DFT results

compound & case & method & remark & result \\
\hline
amorphous indium gallium zinc oxide with an atomic ratio of In:Ga:Zn = 1:4:1 & O atom (bonded to 3 Ga; 3.29 Å from the defect) at an O vacancy holding two H (charge +2; as one H on metal and a hydroxyl; the missing O was bonded to 2 Ga and 1 Zn; nearest metals Ga at 1.9 Å, Ga at 2.2 Å, Zn at 2.6 Å, Ga at 3.0 Å and Ga at 3.6 Å) & HSE06 on r2SCAN geometries & such values missed their lab check; a learned potential made the glass & ¹⁷O quadrupole coupling constant (C_Q) 6.31 MHz \\
a-InZnO (In:Zn = 5:1) & O atom (bonded to 3 In and 2 Zn; to 3 In and 1 Zn without the defect; 3.99 Å from the defect) at an O vacancy holding one H (charge +1; as H on metal; the missing O was bonded to 2 In and 1 Zn; nearest metals Zn at 1.9 Å, In at 2.2 Å, In at 2.6 Å, Zn at 2.7 Å and In at 3.3 Å) & DFT (r2SCAN) & such values missed their lab check; a learned potential made the glass; includes a lasting rearrangement of the glass & ¹⁷O quadrupole coupling constant (C_Q) -0.78 MHz; η (EFG) 0.76 \\
a-GaZnO (Ga:Zn = 1:5) & O atom (bonded to 4 Zn; 3.19 Å from the defect) at interstitial H (charge +1; as a hydroxyl; nearest metals Zn at 2.4 Å, Ga at 2.5 Å, Zn at 2.6 Å, Zn at 2.6 Å and Zn at 2.8 Å) & DFT (r2SCAN) & such values missed their lab check; a learned potential made the glass; includes a lasting rearrangement of the glass & ¹⁷O quadrupole coupling constant (C_Q) 2.70 MHz; η (EFG) 0.77 \\
amorphous In-Ga-Zn oxide (In:Ga:Zn = 3:2:1) & O atom (bonded to 3 In and 1 Ga at 1.97 to 2.15 Å), defect-free, quenched sample 3 & LAK on r2SCAN geometries & such values missed their lab check; a learned potential made the glass; the sign means little, as η is near 1 & ¹⁷O quadrupole coupling constant (C_Q) -0.83 MHz \\
a-InGaO (In:Ga = 1:1) & O atom (bonded to 1 In and 2 Ga at 1.81 to 2.18 Å), defect-free, melt-quenched sample 5 & r2SCAN with semicore states & such values missed their lab check; a learned potential made the glass & ¹⁷O quadrupole coupling constant (C_Q) 4.58 MHz \\
amorphous indium gallium zinc oxide with an atomic ratio of In:Ga:Zn = 1:2:1 & O atom (bonded to 2 In and 1 Zn; 3.40 Å from the defect) at an O vacancy (charge +2; the missing O was bonded to 2 In and 1 Ga; nearest metals Ga at 2.4 Å, In at 2.4 Å, In at 2.4 Å, Zn at 3.0 Å and In at 3.6 Å) & HSE06 on r2SCAN geometries & such values missed their lab check; a learned potential made the glass & ¹⁷O quadrupole coupling constant (C_Q) -5.10 MHz \\
a-GaZnO (Ga:Zn = 5:1) & O atom (neighbours Ga at 1.86 Å (which has 4 O), Ga at 1.91 Å (4 O), Ga at 2.06 Å (5 O); 1.6 Å from the defect) at an O vacancy (charge +2; the missing O was bonded to 2 Ga and 1 Zn; nearest metals Ga at 2.0 Å, Ga at 2.1 Å, Zn at 2.5 Å, Ga at 3.6 Å and Zn at 3.7 Å) & HSE06 on r2SCAN geometries & such values missed their lab check; a learned potential made the glass & ¹⁷O quadrupole coupling constant (C_Q) 6.22 MHz; η (EFG) 0.30 \\
amorphous In-Ga oxide (In:Ga = 3:1) & O atom (bonded to 4 In at 2.15 to 2.28 Å), defect-free, quenched sample 6 & r2SCAN with semicore states & such values missed their lab check; a learned potential made the glass & ¹⁷O quadrupole coupling constant (C_Q) 2.98 MHz \\
a-GaZnO (Ga:Zn = 2:1) & O atom (bonded to 1 Ga and 2 Zn; 2.75 Å from the defect) at interstitial H (charge +1; as a hydroxyl; nearest metals Ga at 2.3 Å, Zn at 2.6 Å, Zn at 2.6 Å, Ga at 3.1 Å and Zn at 3.1 Å) & HSE06 on r2SCAN geometries & such values missed their lab check; a learned potential made the glass & ¹⁷O quadrupole coupling constant (C_Q) -5.56 MHz \\
a-InZnO (In:Zn = 1:2) & O atom (bonded to 1 In and 2 Zn at 1.94 to 2.10 Å), defect-free, melt-quenched sample 6 & LAK on r2SCAN geometries & such values missed their lab check; a learned potential made the glass & ¹⁷O quadrupole coupling constant (C_Q) 3.28 MHz \\
amorphous indium gallium zinc oxide with an atomic ratio of In:Ga:Zn = 3:1:1 & O atom (bonded to 2 In and 1 Ga at 1.85 to 2.12 Å), defect-free, melt-quenched sample 6 & r2SCAN with semicore states & such values missed their lab check; a learned potential made the glass & ¹⁷O quadrupole coupling constant (C_Q) 5.18 MHz \\
amorphous In-Ga oxide (In:Ga = 1:2) & O atom (bonded to 1 In and 3 Ga at 1.88 to 2.39 Å), defect-free, quenched sample 3 & LAK on r2SCAN geometries & such values missed their lab check; a learned potential made the glass & ¹⁷O quadrupole coupling constant (C_Q) 2.48 MHz \\
amorphous indium gallium zinc oxide with an atomic ratio of In:Ga:Zn = 1:3:6 & O atom (bonded to 2 Ga and 2 Zn; 2.98 Å from the defect) at an O vacancy holding one H (charge +1; as H on metal; the missing O was bonded to 2 Ga and 2 Zn; nearest metals Zn at 1.8 Å, Ga at 1.9 Å, Ga at 2.4 Å, Zn at 2.4 Å and Ga at 3.5 Å) & HSE06 on r2SCAN geometries & such values missed their lab check; a learned potential made the glass & ¹⁷O quadrupole coupling constant (C_Q) -2.13 MHz \\
amorphous indium gallium zinc oxide with an atomic ratio of In:Ga:Zn = 2:3:1 & O atom (bonded to 2 Ga and 1 Zn; to 2 Ga without the defect; 3.18 Å from the defect) at an O vacancy (charge 0; the missing O was bonded to 2 In, 1 Ga and 1 Zn; nearest metals In at 1.9 Å, Ga at 2.2 Å, Zn at 2.4 Å, In at 2.8 Å and Ga at 3.5 Å) & LAK on r2SCAN geometries & such values missed their lab check; a learned potential made the glass & ¹⁷O quadrupole coupling constant (C_Q) -4.92 MHz \\
amorphous InGaZnO4 & O atom (neighbours Ga at 1.83 Å (which has 4 O), In at 2.18 Å (6 O), In at 2.21 Å (6 O); 3.71 Å from the defect) at an O vacancy with one H 2.3 Å away (charge -1; as H on metal; the missing O was bonded to 1 In and 2 Ga; the metals nearest to the vacant site are Ga at 1.5 Å, Zn at 1.6 Å, Zn at 2.3 Å, Ga at 2.5 Å and Ga at 3.0 Å) & HSE06 on r2SCAN geometries & such values missed their lab check; a learned potential made the glass; metals trap two of the electrons, and in HSE06 such forms are almost never as stable as charge +1 & ¹⁷O quadrupole coupling constant (C_Q) 5.05 MHz; η (EFG) 0.42 \\
amorphous In-Ga-Zn oxide (In:Ga:Zn = 10:1:1) & O atom (bonded to 4 In; 3.34 Å from the defect) at an O vacancy (charge 0; the missing O was bonded to 2 In, 1 Ga and 1 Zn; nearest metals In at 1.4 Å, Ga at 1.7 Å, In at 2.5 Å, Zn at 2.6 Å and In at 3.5 Å) & LAK on r2SCAN geometries & such values missed their lab check; a learned potential made the glass & ¹⁷O quadrupole coupling constant (C_Q) -2.60 MHz \\
amorphous indium gallium zinc oxide with an atomic ratio of In:Ga:Zn = 2:1:3 & O atom (bonded to 2 In, 1 Ga and 1 Zn; to 3 In and 1 Zn without the defect; 2.48 Å from the defect) at interstitial H (charge -1; as a hydroxyl; nearest metals Zn at 2.5 Å, In at 2.7 Å, Zn at 2.7 Å, Zn at 2.8 Å and In at 3.1 Å) & HSE06 on r2SCAN geometries & such values missed their lab check; a learned potential made the glass; metals trap two of the electrons, and in HSE06 such forms are almost never as stable as charge +1; includes a lasting rearrangement of the glass & ¹⁷O quadrupole coupling constant (C_Q) -1.66 MHz \\
Ga$_2$O$_3$ (amorphous) & O atom (bonded to 3 Ga; 2.70 Å from the defect) at an O vacancy (charge 0; the missing O was bonded to 3 Ga; nearest metals Ga at 1.4 Å, Ga at 1.7 Å, Ga at 2.3 Å, Ga at 3.3 Å and Ga at 3.4 Å) & HSE06 on r2SCAN geometries & such values missed their lab check; a learned potential made the glass; includes a lasting rearrangement of the glass & ¹⁷O quadrupole coupling constant (C_Q) 6.76 MHz \\
a-InZnO (In:Zn = 2:1) & O atom (bonded to 4 In; 3.57 Å from the defect) at interstitial H (charge -1; as a hydroxyl; nearest metals Zn at 2.2 Å, In at 2.3 Å, In at 2.4 Å, In at 2.6 Å and Zn at 2.7 Å) & DFT (r2SCAN) & such values missed their lab check; a learned potential made the glass; it may ionize in a larger cell; metals trap two of the electrons, and in HSE06 such forms are almost never as stable as charge +1; includes a lasting rearrangement of the glass & ¹⁷O quadrupole coupling constant (C_Q) -1.31 MHz; η (EFG) 0.59 \\
amorphous In-Ga oxide (In:Ga = 2:1) & O atom (bonded to 2 In and 2 Ga; 3.32 Å from the defect) at an O vacancy (charge +2; the missing O was bonded to 2 In and 1 Ga; nearest metals Ga at 2.6 Å, In at 2.6 Å, In at 2.8 Å, In at 3.2 Å and In at 3.4 Å) & LAK on r2SCAN geometries & such values missed their lab check; a learned potential made the glass; includes a lasting rearrangement of the glass & ¹⁷O quadrupole coupling constant (C_Q) -2.12 MHz \\
a-InZnO (In:Zn = 1:1) & O atom (bonded to 1 In and 3 Zn; 3.30 Å from the defect) at an O vacancy (charge +2; the missing O was bonded to 2 In and 2 Zn; nearest metals Zn at 2.1 Å, Zn at 2.2 Å, In at 2.3 Å, In at 2.8 Å and In at 3.3 Å) & LAK on r2SCAN geometries & such values missed their lab check; a learned potential made the glass & ¹⁷O quadrupole coupling constant (C_Q) 3.55 MHz \\
amorphous indium gallium zinc oxide with an atomic ratio of In:Ga:Zn = 1:1:2 & O atom (bonded to 1 Ga and 2 Zn; to 1 In, 1 Ga and 2 Zn without the defect; 3.10 Å from the defect) at two interstitial H from a split H2 (charge 0; as one H on metal and a hydroxyl; the metals nearest to either H are Zn at 1.6 Å, Zn at 2.5 Å, In at 2.6 Å, In at 2.6 Å and In at 2.8 Å) & LAK on r2SCAN geometries & such values missed their lab check; a learned potential made the glass & ¹⁷O quadrupole coupling constant (C_Q) 2.51 MHz \\
In$_2$O$_3$ (amorphous) & O atom (bonded to 4 In at 2.12 to 2.42 Å), defect-free, melt-quenched sample 6 & LAK on r2SCAN geometries & such values missed their lab check; a learned potential made the glass & ¹⁷O quadrupole coupling constant (C_Q) 1.58 MHz \\
amorphous indium gallium zinc oxide with an atomic ratio of In:Ga:Zn = 2:1:2 & O atom (bonded to 1 In, 1 Ga and 1 Zn; 3.49 Å from the defect) at an O vacancy (charge +2; the missing O was bonded to 3 In and 1 Zn; nearest metals Zn at 2.0 Å, In at 2.2 Å, In at 2.6 Å, Zn at 2.8 Å and In at 3.2 Å) & LAK on r2SCAN geometries & such values missed their lab check; a learned potential made the glass & ¹⁷O quadrupole coupling constant (C_Q) 4.45 MHz \\